Calculated properties

compound	space group	method	remark	mixing energy relative to YScIn2N4 and YScAl2N4 in the Pmm2 structure [meV/atom]
AlInN4ScY	Pmm2	DFT (LDA)	doubtful: it includes the strain energy of another functional's geometry	90.60